- red copper oxide (Pn-3m), silver interstitial: r²SCAN (remark: this charge state isn't settled) distance from the Ag atom to its nearest neighbour, Cu (charge 0) 2.46 Å
- monoclinic HfO2 (P21/c), F on O's site next to La on Hf's site, charge -1, spin 1/2, on the O site with 3 Hf at a mean 2.08 Å, about C1 symmetry: PBEsol on HSE06 geometries (remark: this charge is never the stable one) net spin on all the F atoms 0.01 electrons, net spin on all the Hf atoms 0.63 electrons, net spin on all the La atoms 0.00 electrons, net spin on all the O atoms 0.36 electrons